DFT results

AuPt$_2$Y$_2$Ca (I4mm) / revTPSS (remark: doubtful: it includes the strain energy of another functional's geometry) / E$_{mix}$ (ref. CaY$_2$Au$_3$ and CaY$_2$Pt$_3$, both P4/mmm) 6.003 meV per atom